Computed values

F/NH-terminated a-Si3N4 (4.3 F/nm², 4.3 NH/nm²), etch step (*N)2SiF2 + HCl(g) → (*N)SiClF2 + *NH (HCl breaking the Si-N back bond; once the site has reacted with 1 HF), 1.16 nm² slab cell, reaction at the Si with starting bonds of 1.58 and 1.58 Å to F and 1.72 and 1.74 Å to N, of which the 1.72 Å one is cleaved by transition-state theory on r2SCAN+rVV10 (remark: this method missed its lab check on barriers; its edge-sharing tetrahedra may be unusually reactive; one patch of a glass that a learned potential made; one site of one small amorphous model; the surface is metastable, as it has a lower form) -> log₁₀[r(1 Torr, 25 °C)/s⁻¹] for reaction from the gas phase (r per free site) -11.0, log₁₀[r(1 Torr, 250 °C)/s⁻¹] for reaction from the gas phase (r per free site) -5.3, log₁₀[r(1 Torr, 600 °C)/s⁻¹] for reaction from the gas phase (r per free site) -2.2, log base 10 of the per-second reaction rate constant of the adsorbed species at 25 °C -6.4, log base 10 of the per-second reaction rate constant of the adsorbed species at 250 °C 1.4, log base 10 of the per-second reaction rate constant of the adsorbed species at 600 °C 5.5
zinc-blende InP, As incorporated on the In sublattice (As_{In}), charge +2, atom: In with 4 P at 2.54 to 2.65 Å, 4.2 Å from the defect by r2SCAN -> net Bader charge on In in the ground state 0.82 e, shift in the QTAIM atomic charge of In from its value in the defect-free crystal 0.00 e